Relaxed structures from a DFT study of Ti on Al's site at the 1/2⟨110⟩ 60° dislocation in Al (Fm-3m)

They can include metastable forms and reference structures, such as a clean host or a free molecule. Learned potentials proposed many of the starting structures, and made any amorphous part.

The defect in the dipole's cell (Al629Ti), relaxed in PBEsol with the first 423 atoms held:
630
Lattice="43.3893 0 -0.7098 1.2841 27.7781 0.7352 0 0 8.5178" pbc="T T T"
Al 25.912 0.876 -0.267
Al 20.826 1.059 -0.305
Al 42.283 10.453 -0.291
Al 39.009 12.646 -0.262
Al 30.989 0.85 -0.162
Al 27.617 3.15 -0.191
Al 22.583 3.271 -0.233
Al 24.313 5.518 -0.17
Al 40.767 8.048 -0.192
Al 37.442 10.248 -0.186
Al 36.067 0.99 -0.058
Al 32.639 3.179 -0.118
Al 37.671 3.33 -0.068
Al 29.294 5.449 -0.14
Al 34.268 5.519 -0.109
Al 39.254 5.678 -0.104
Al 35.867 7.873 -0.133
Al 41.154 1.187 -0.003
Al 42.734 3.523 -0.03
Al 2.209 8.272 0.344
Al 3.698 10.674 0.251
Al 0.896 5.864 0.652
Al 35.736 26.431 0.666
Al 2.873 1.386 0.794
Al 4.491 3.717 0.83
Al 39.265 24.295 0.781
Al 44.328 24.488 0.819
Al 40.845 26.63 0.753
Al 41.233 19.77 0.943
Al 42.745 22.14 0.854
Al 8.019 1.49 0.991
Al 42.991 15.171 1.014
Al 39.718 17.365 1.043
Al 23.372 0.953 1.127
Al 18.273 1.177 1.109
Al 13.153 1.408 1.09
Al 9.747 3.768 1.118
Al 6.125 5.994 1.135
Al 41.42 12.756 1.096
Al 28.449 0.841 1.194
Al 25.104 3.194 1.203
Al 20.053 3.373 1.179
Al 14.944 3.61 1.175
Al 21.814 5.596 1.242
Al 43.195 8.152 1.166
Al 39.868 10.345 1.187
Al 33.527 0.907 1.316
Al 30.129 3.143 1.265
Al 35.153 3.246 1.332
Al 26.805 5.466 1.262
Al 31.78 5.468 1.298
Al 36.758 5.592 1.316
Al 16.768 5.804 1.251
Al 41.759 5.77 1.322
Al 11.492 6.012 1.274
Al 18.676 8.045 1.302
Al 38.322 7.954 1.264
Al 13.914 8.303 1.338
Al 38.609 1.086 1.392
Al 40.196 3.424 1.367
Al 9.278 8.399 1.398
Al 15.6 10.571 1.396
Al 10.841 10.766 1.463
Al 12.485 13.056 1.479
Al 14.131 15.335 1.505
Al 9.285 15.421 1.545
Al 15.8 17.611 1.541
Al 2.543 26.828 1.519
Al 4.59 8.361 1.597
Al 6.091 10.733 1.584
Al 7.673 13.087 1.55
Al 4.438 15.35 1.617
Al 1.169 17.57 1.647
Al 6.042 17.709 1.586
Al 10.927 17.733 1.557
Al 2.744 19.945 1.594
Al 12.593 20.028 1.586
Al 7.667 20.05 1.58
Al 4.342 22.299 1.57
Al 14.298 22.302 1.631
Al 9.317 22.37 1.6
Al 5.97 24.639 1.578
Al 7.621 26.969 1.622
Al 2.851 12.971 1.67
Al 16.026 24.549 1.694
Al 10.992 24.67 1.651
Al 12.698 26.944 1.728
Al 1.298 10.569 1.763
Al 17.784 26.762 1.766
Al 1.9 3.621 2.147
Al 38.295 26.529 2.14
Al 0.314 1.288 2.159
Al 3.465 5.945 2.217
Al 36.709 24.197 2.152
Al 41.802 24.394 2.223
Al 43.389 26.731 2.198
Al 5.437 1.463 2.298
Al 43.678 19.864 2.326
Al 40.24 22.048 2.268
Al 7.12 3.751 2.441
Al 43.83 12.869 2.449
Al 42.132 17.473 2.403
Al 20.826 1.059 2.534
Al 15.714 1.298 2.523
Al 10.59 1.477 2.476
Al 42.283 10.453 2.548
Al 40.58 15.061 2.495
Al 25.912 0.876 2.572
Al 27.617 3.15 2.649
Al 22.583 3.271 2.606
Al 17.508 3.488 2.596
Al 12.357 3.721 2.583
Al 40.767 8.048 2.648
Al 39.009 12.646 2.577
Al 30.989 0.85 2.677
Al 32.639 3.179 2.722
Al 29.294 5.449 2.7
Al 24.312 5.518 2.669
Al 34.268 5.519 2.73
Al 19.304 5.694 2.663
Al 39.254 5.678 2.736
Al 14.176 5.92 2.684
Al 8.78 6.023 2.666
Al 35.867 7.873 2.706
Al 16.274 8.166 2.736
Al 37.442 10.248 2.653
Al 36.067 0.99 2.781
Al 41.154 1.187 2.837
Al 37.671 3.33 2.771
Al 42.734 3.523 2.809
Al 11.592 8.408 2.785
Al 17.988 10.436 2.791
Al 13.221 10.698 2.846
Al 6.946 8.365 2.88
Al 8.466 10.761 2.934
Al 14.886 12.964 2.875
Al 10.078 13.096 2.929
Al 16.541 15.235 2.907
Al 11.711 15.399 2.942
Al 5.264 13.044 3.023
Al 6.861 15.402 2.995
Al 3.602 17.651 3.031
Al 8.484 17.739 2.988
Al 13.367 17.689 2.969
Al 5.204 20.01 3.003
Al 15.051 19.967 3.008
Al 10.131 20.057 3.002
Al 1.852 22.226 2.984
Al 6.83 22.35 3.002
Al 11.806 22.353 3.037
Al 3.457 24.572 2.968
Al 8.481 24.676 3.034
Al 5.082 26.911 2.983
Al 3.698 10.674 3.091
Al 2.017 15.271 3.087
Al 16.796 22.224 3.058
Al 18.557 24.448 3.121
Al 13.506 24.626 3.097
Al 10.161 26.978 3.105
Al 2.209 8.272 3.184
Al 20.337 26.644 3.191
Al 15.237 26.868 3.173
Al 0.896 5.864 3.491
Al 35.736 26.431 3.505
Al 2.873 1.386 3.633
Al 39.265 24.295 3.62
Al 40.845 26.63 3.592
Al 4.491 3.717 3.669
Al 42.745 22.14 3.694
Al 44.328 24.488 3.658
Al 8.019 1.49 3.83
Al 41.233 19.77 3.782
Al 18.273 1.177 3.948
Al 13.153 1.408 3.929
Al 41.42 12.756 3.935
Al 42.991 15.171 3.853
Al 39.718 17.365 3.882
Al 28.449 0.841 4.033
Al 23.372 0.953 3.966
Al 25.104 3.194 4.042
Al 20.053 3.373 4.018
Al 14.944 3.61 4.014
Al 9.747 3.768 3.958
Al 6.125 5.994 3.974
Al 43.195 8.152 4.005
Al 39.868 10.345 4.027
Al 30.129 3.143 4.105
Al 26.805 5.466 4.102
Al 31.78 5.468 4.137
Al 21.814 5.596 4.082
Al 16.768 5.804 4.09
Al 11.492 6.012 4.114
Al 18.676 8.045 4.142
Al 38.322 7.954 4.104
Al 33.527 0.907 4.155
Al 38.609 1.086 4.231
Al 35.153 3.246 4.171
Al 40.196 3.424 4.206
Al 36.758 5.592 4.155
Al 41.759 5.77 4.161
Al 13.914 8.303 4.177
Al 9.278 8.399 4.238
Al 15.6 10.571 4.235
Al 10.841 10.766 4.302
Al 12.485 13.056 4.318
Al 14.131 15.335 4.344
Al 4.59 8.361 4.436
Al 6.091 10.733 4.423
Al 7.673 13.087 4.389
Al 9.285 15.421 4.384
Al 15.8 17.611 4.38
Al 6.042 17.709 4.425
Al 10.927 17.733 4.397
Al 2.744 19.945 4.433
Al 12.593 20.028 4.425
Al 7.667 20.05 4.419
Al 4.342 22.299 4.409
Al 9.317 22.37 4.44
Al 5.97 24.639 4.417
Al 2.543 26.828 4.358
Al 2.851 12.971 4.509
Al 4.438 15.35 4.456
Al 1.169 17.57 4.487
Al 14.298 22.302 4.47
Al 16.026 24.549 4.533
Al 10.992 24.67 4.49
Al 7.621 26.969 4.461
Al 1.298 10.569 4.602
Al 17.784 26.762 4.605
Al 12.698 26.944 4.567
Al 0.314 1.288 4.998
Al 1.9 3.621 4.986
Al 36.709 24.197 4.991
Al 38.295 26.529 4.98
Al 43.389 26.731 5.037
Al 5.437 1.463 5.137
Al 3.465 5.945 5.056
Al 40.24 22.048 5.107
Al 41.802 24.394 5.062
Al 42.132 17.473 5.243
Al 43.678 19.864 5.165
Al 10.59 1.477 5.316
Al 7.12 3.751 5.281
Al 43.83 12.869 5.289
Al 40.58 15.061 5.334
Al 25.912 0.876 5.411
Al 20.826 1.059 5.374
Al 15.714 1.298 5.362
Al 22.583 3.271 5.445
Al 17.508 3.488 5.436
Al 12.357 3.721 5.422
Al 42.283 10.453 5.387
Al 39.009 12.646 5.417
Al 30.989 0.85 5.516
Al 27.617 3.15 5.488
Al 29.294 5.449 5.539
Al 24.312 5.518 5.508
Al 19.304 5.694 5.502
Al 14.176 5.92 5.523
Al 8.78 6.023 5.506
Al 35.867 7.873 5.545
Al 40.767 8.048 5.487
Al 37.442 10.248 5.493
Al 36.067 0.99 5.62
Al 32.639 3.179 5.561
Al 37.671 3.33 5.61
Al 42.734 3.523 5.648
Al 34.268 5.519 5.57
Al 39.254 5.678 5.575
Al 16.274 8.166 5.576
Al 11.592 8.408 5.624
Al 17.988 10.436 5.63
Al 41.154 1.187 5.676
Al 6.946 8.365 5.72
Al 13.221 10.698 5.685
Al 14.886 12.964 5.714
Al 16.541 15.235 5.746
Al 8.466 10.761 5.773
Al 10.078 13.096 5.768
Al 6.861 15.402 5.835
Al 11.711 15.399 5.781
Al 8.484 17.739 5.827
Al 13.367 17.689 5.809
Al 5.204 20.01 5.842
Al 15.051 19.967 5.847
Al 10.131 20.057 5.841
Al 1.852 22.226 5.823
Al 6.83 22.35 5.841
Al 3.457 24.572 5.807
Al 5.082 26.911 5.823
Al 3.698 10.674 5.93
Al 5.264 13.044 5.863
Al 2.017 15.271 5.926
Al 3.602 17.651 5.871
Al 16.796 22.224 5.897
Al 11.806 22.353 5.877
Al 13.506 24.626 5.936
Al 8.481 24.676 5.873
Al 10.161 26.978 5.945
Al 2.209 8.272 6.023
Al 18.557 24.448 5.96
Al 20.337 26.644 6.031
Al 15.237 26.868 6.012
Al 0.896 5.864 6.33
Al 35.736 26.431 6.344
Al 40.845 26.63 6.432
Al 2.873 1.386 6.472
Al 4.491 3.717 6.508
Al 42.745 22.14 6.533
Al 39.265 24.295 6.459
Al 44.328 24.488 6.497
Al 41.233 19.77 6.622
Al 8.019 1.49 6.669
Al 42.991 15.171 6.692
Al 39.718 17.365 6.722
Al 23.372 0.953 6.806
Al 18.273 1.177 6.787
Al 13.153 1.408 6.769
Al 9.747 3.768 6.797
Al 6.125 5.994 6.814
Al 43.195 8.152 6.845
Al 41.42 12.756 6.775
Al 28.449 0.841 6.873
Al 30.129 3.143 6.944
Al 25.104 3.194 6.882
Al 20.053 3.373 6.858
Al 14.944 3.61 6.853
Al 26.805 5.466 6.941
Al 21.814 5.596 6.921
Al 16.768 5.804 6.929
Al 38.322 7.954 6.943
Al 39.868 10.345 6.866
Al 33.527 0.907 6.995
Al 35.153 3.246 7.01
Al 40.196 3.424 7.046
Al 31.78 5.468 6.976
Al 36.758 5.592 6.995
Al 41.759 5.77 7
Al 11.493 6.012 6.953
Al 18.676 8.045 6.981
Al 13.914 8.303 7.016
Al 38.609 1.086 7.071
Al 9.278 8.399 7.077
Al 15.6 10.571 7.074
Al 10.841 10.766 7.142
Al 7.673 13.087 7.228
Al 12.485 13.056 7.157
Al 14.131 15.335 7.183
Al 9.285 15.421 7.223
Al 15.8 17.611 7.219
Al 10.927 17.733 7.236
Al 4.342 22.299 7.248
Al 2.543 26.828 7.197
Al 4.59 8.361 7.275
Al 6.091 10.733 7.262
Al 2.851 12.971 7.348
Al 4.438 15.35 7.295
Al 1.169 17.57 7.326
Al 6.042 17.709 7.265
Al 2.744 19.945 7.273
Al 12.593 20.028 7.264
Al 7.667 20.05 7.258
Al 14.298 22.302 7.31
Al 9.317 22.37 7.279
Al 5.97 24.639 7.256
Al 10.992 24.67 7.33
Al 7.621 26.969 7.301
Al 1.298 10.569 7.442
Al 16.026 24.549 7.372
Al 17.784 26.762 7.445
Al 12.698 26.944 7.406
Al 0.314 1.288 7.838
Al 1.9 3.621 7.826
Al 36.709 24.197 7.831
Al 38.295 26.529 7.819
Al 3.465 5.945 7.895
Al 40.24 22.048 7.947
Al 41.802 24.394 7.901
Al 43.389 26.731 7.876
Al 5.437 1.463 7.977
Al 43.678 19.864 8.005
Al 7.12 3.751 8.12
Al 43.83 12.869 8.128
Al 42.132 17.473 8.082
Al 15.714 1.298 8.202
Al 10.59 1.477 8.155
Al 40.58 15.061 8.174
Al 17.508 3.488 8.275
Al 12.357 3.721 8.262
Al 19.304 5.694 8.341
Al 8.78 6.023 8.345
Al 14.176 5.92 8.362
Al 16.274 8.166 8.415
Al 11.592 8.408 8.464
Al 17.988 10.436 8.47
Al 13.221 10.698 8.524
Al 6.946 8.365 8.559
Al 8.466 10.761 8.613
Al 14.886 12.964 8.553
Al 10.078 13.096 8.607
Al 16.541 15.235 8.586
Al 11.711 15.399 8.621
Al 13.367 17.689 8.648
Al 3.457 24.572 8.647
Al 5.264 13.044 8.702
Al 6.861 15.402 8.674
Al 3.602 17.651 8.71
Al 8.484 17.739 8.667
Al 5.204 20.01 8.681
Al 15.051 19.967 8.687
Al 10.131 20.057 8.68
Al 1.852 22.226 8.663
Al 16.796 22.224 8.737
Al 6.83 22.35 8.681
Al 11.806 22.353 8.716
Al 8.481 24.676 8.713
Al 5.082 26.911 8.662
Al 2.017 15.271 8.766
Al 18.557 24.448 8.8
Al 13.506 24.626 8.776
Al 10.161 26.978 8.784
Al 20.337 26.644 8.87
Al 15.237 26.868 8.852
Al 34.189 12.454 -0.154
Al 26.022 7.795 -0.124
Al 30.943 7.768 -0.118
Al 21.11 7.942 -0.125
Al 27.687 10.109 -0.095
Al 32.572 10.104 -0.122
Al 22.815 10.216 -0.078
Al 29.337 12.418 -0.081
Al 30.973 14.706 -0.088
Al 24.489 12.497 -0.043
Al 26.152 14.816 -0.018
Al 29.365 19.367 0.055
Al 27.033 21.794 0.188
Al 32.462 21.821 0.3
Al 28.834 24.025 0.333
Al 23.65 24.224 0.283
Al 25.457 26.411 0.371
Al 30.578 26.322 0.464
Al 34.113 24.095 0.63
Al 37.709 21.954 0.807
Al 38.173 14.948 1.143
Al 36.405 19.543 1.123
Al 36.6 12.542 1.217
Al 34.917 17.138 1.218
Al 28.48 7.765 1.297
Al 33.406 7.807 1.299
Al 23.563 7.856 1.293
Al 25.25 10.138 1.329
Al 30.124 10.085 1.314
Al 35.011 10.162 1.272
Al 31.767 12.404 1.308
Al 33.368 14.756 1.284
Al 20.392 10.319 1.355
Al 26.905 12.45 1.36
Al 22.074 12.593 1.389
Al 17.279 12.84 1.433
Al 28.54 14.759 1.358
Al 23.742 14.869 1.425
Al 30.157 17.042 1.361
Al 25.42 17.129 1.43
Al 31.681 19.449 1.418
Al 18.945 15.116 1.467
Al 20.636 17.39 1.509
Al 27.043 19.381 1.491
Al 22.336 19.67 1.57
Al 17.503 19.879 1.587
Al 29.788 21.771 1.607
Al 24.39 21.921 1.627
Al 19.298 22.128 1.638
Al 26.239 24.096 1.716
Al 21.093 24.338 1.704
Al 31.466 24.059 1.841
Al 28.015 26.339 1.82
Al 22.895 26.527 1.778
Al 33.163 26.348 2
Al 35.135 21.87 2.08
Al 38.808 19.667 2.427
Al 37.319 17.247 2.541
Al 35.767 14.843 2.637
Al 26.02 7.793 2.714
Al 30.943 7.77 2.72
Al 21.109 7.941 2.716
Al 27.687 10.091 2.74
Al 32.567 10.105 2.718
Al 34.181 12.459 2.687
Al 32.521 17.076 2.721
Al 34.029 19.448 2.712
Al 22.812 10.21 2.758
Al 29.328 12.407 2.754
Al 24.476 12.478 2.794
Al 19.674 12.714 2.831
Al 30.938 14.728 2.756
Al 26.123 14.752 2.827
Al 27.788 17.043 2.799
Al 21.339 14.992 2.865
Al 23.032 17.264 2.904
Al 18.223 17.508 2.947
Al 29.364 19.423 2.917
Al 24.729 19.522 2.947
Al 19.939 19.776 2.998
Al 27.078 21.788 3.028
Al 32.471 21.823 3.135
Al 21.83 22.022 3.052
Al 23.658 24.219 3.125
Al 28.842 24.043 3.17
Al 25.456 26.415 3.209
Al 30.582 26.324 3.303
Al 34.113 24.096 3.471
Al 37.711 21.956 3.646
Al 38.176 14.948 3.983
Al 36.41 19.546 3.963
Al 28.478 7.766 4.139
Al 33.407 7.805 4.137
Al 23.562 7.856 4.132
Al 35.008 10.164 4.11
Al 31.75 12.416 4.147
Al 36.596 12.544 4.054
Al 33.349 14.77 4.12
Al 34.92 17.138 4.056
Al 25.245 10.131 4.171
Al 30.125 10.084 4.152
Al 20.393 10.318 4.194
Al 26.898 12.41 4.199
Al 22.069 12.589 4.234
Al 28.519 14.741 4.221
Al 30.134 17.068 4.22
Al 17.283 12.838 4.272
Al 23.72 14.851 4.263
Al 18.943 15.115 4.308
Al 25.422 17.101 4.281
Al 20.634 17.389 4.348
Al 27.05 19.372 4.34
Al 31.697 19.454 4.26
Al 22.356 19.659 4.402
Al 17.5 19.88 4.425
Al 29.814 21.794 4.451
Al 24.423 21.903 4.455
Al 19.302 22.126 4.477
Al 21.098 24.337 4.541
Al 26.244 24.101 4.555
Al 22.892 26.53 4.617
Al 31.475 24.063 4.682
Al 28.018 26.341 4.66
Al 33.168 26.353 4.841
Al 35.14 21.872 4.922
Al 38.808 19.665 5.268
Al 37.318 17.246 5.38
Al 34.178 12.461 5.524
Al 35.766 14.843 5.473
Al 26.02 7.792 5.555
Al 30.942 7.769 5.561
Al 21.11 7.942 5.553
Al 27.686 10.089 5.586
Al 32.568 10.105 5.554
Al 22.812 10.212 5.603
Al 29.329 12.404 5.597
Al 24.476 12.478 5.635
Al 30.934 14.734 5.602
Al 32.524 17.074 5.556
Al 34.034 19.45 5.554
Al 19.675 12.714 5.674
Al 26.121 14.751 5.652
Al 21.341 14.992 5.709
Al 27.772 17.053 5.718
Al 23.035 17.264 5.743
Al 29.359 19.415 5.724
Al 18.223 17.509 5.786
Al 24.723 19.53 5.8
Al 19.941 19.777 5.834
Al 27.076 21.785 5.864
Al 21.826 22.026 5.886
Al 32.455 21.813 5.979
Al 28.841 24.036 6.014
Al 23.656 24.22 5.959
Al 30.583 26.325 6.143
Al 25.456 26.416 6.051
Al 34.108 24.094 6.31
Al 37.711 21.954 6.487
Al 38.173 14.948 6.821
Al 36.408 19.543 6.803
Al 35.01 10.162 6.948
Al 36.599 12.542 6.894
Al 34.919 17.137 6.894
Al 28.48 7.764 6.98
Al 33.406 7.806 6.977
Al 23.564 7.857 6.971
Al 25.25 10.136 7.015
Al 30.125 10.082 6.994
Al 20.393 10.319 7.033
Al 26.906 12.447 7.039
Al 31.765 12.403 6.983
Al 33.366 14.759 6.953
Al 22.074 12.593 7.077
Al 17.28 12.84 7.112
Al 28.536 14.761 7.077
Al 23.744 14.867 7.101
Al 18.945 15.117 7.149
Al 30.149 17.05 7.069
Al 25.416 17.142 7.144
Al 31.681 19.44 7.099
Al 20.637 17.39 7.185
Al 27.034 19.396 7.2
Al 22.337 19.676 7.239
Al 17.503 19.879 7.265
Al 29.765 21.754 7.299
Al 24.391 21.92 7.291
Al 19.298 22.13 7.315
Al 26.242 24.094 7.39
Al 21.092 24.339 7.38
Al 31.458 24.051 7.518
Al 28.016 26.335 7.501
Al 22.894 26.527 7.456
Al 33.161 26.346 7.68
Al 35.135 21.87 7.759
Al 38.808 19.667 8.107
Al 37.317 17.247 8.219
Al 35.769 14.84 8.313
Al 32.537 17.06 8.396
Al 34.026 19.45 8.389
Al 19.675 12.716 8.511
Al 21.349 14.995 8.546
Ti 27.798 17.087 8.516
Al 23.025 17.28 8.584
Al 18.224 17.508 8.626
Al 24.694 19.56 8.645
Al 19.936 19.78 8.675
Al 21.821 22.029 8.73
